{"compound": "delta-AuSn", "system": "beryllium-on-gold substitution, 1/16 substitution", "method": "PBEsol", "ΔE_sub [eV]": 0.88}
{"compound": "CsCl-type RhIn", "system": "titanium-on-rhodium substitution, 1/16 substitution", "method": "PBEsol", "remark": "doubtful", "ΔE_sub [eV]": 0.98}